DFT results

crystal & case & theory & remark & result \\
\hline
bare Mo(110) & MoCl5 adsorbed on a full inhibitor layer of N,N-dimethylaniline (bound by PhNMe2 → C8H10N* + ½ H2; 2.0 per nm²), less one molecule per cell,, 1.54 nm² cell & r2SCAN+rVV10 & - & nearest-neighbor distance from the molecule's Cl to surface Mo 2.50 Å; shortest Mo_mol···Mo_surf contact 2.47 Å; precursor Mo height relative to the top of the undisturbed layer (highest heavy atom) -1.0 Å; Bader net charge of the adsorbate -1.93 e \\
interstitial O$_2$ molecule in amorphous In-Ga-Zn oxide (In:Ga:Zn = 4:1:1) & at a site next to a void, relaxing in charge state 0 to triplet O$_2$ with one O not bonded to any metal and the other bonded to In at 2.48 Å, Fermi level at the CBM, relative to O$_2$ gas & HISS & a learned potential made the glass; not checked against measurements, and a related check on crystals missed; without dispersion; one site in one model; includes a lasting rearrangement of the glass & formation energy of the defect in the -1 charge state 0.37 eV; formation energy of the defect in the -2 charge state -0.37 eV \\
InGaZnO$_4$ (amorphous, low density, 5.53 g/cm³) & Ga atom (neighbours O at 1.83, 1.85 and 1.87 Å; H at 1.63 Å; nearest metal Ga at 3.10 Å; 1.63 Å from the defect) at an O vacancy holding one H (charge +1; as H on metal; the missing O was bonded to 1 Ga and 2 Zn; nearest metals Ga at 1.7 Å, Zn at 1.8 Å, Zn at 2.4 Å, Zn at 3.3 Å and Zn at 3.4 Å) & r2SCAN & not checked against measurements; a learned potential made the glass; without the cell's charged background, about 0.2 eV higher per unit of positive charge; with the core hole its sign may differ & initial-state Ga 1s core-level binding energy shift relative to the Ga average in the defect-free film 0.64 eV; initial-state contribution to the Ga 1s binding energy shift, referenced to the same atom with no defect present 0.62 eV \\
non-crystalline In–Ga–Zn oxide with [In]:[Ga]:[Zn] = 1:3:6 & Zn atom (bonded to 5 O; 3.74 Å from the defect) at interstitial H (charge -1; as a hydroxyl; nearest metals Zn at 2.4 Å, Zn at 2.4 Å, Zn at 2.6 Å, Ga at 2.7 Å and Ga at 2.8 Å) & r2SCAN & not checked against measurements; a learned potential made the glass; metals trap two of the electrons, and in HSE06 such forms are almost never as stable as charge +1; includes a lasting rearrangement of the glass; without the cell's charged background, about 0.2 eV higher per unit of positive charge; with the core hole its sign may differ & initial-state Zn 1s core-level binding energy shift relative to the Zn average in the defect-free film -0.07 eV; initial-state contribution to the Zn 1s binding energy shift, referenced to the same atom with no defect present -0.17 eV \\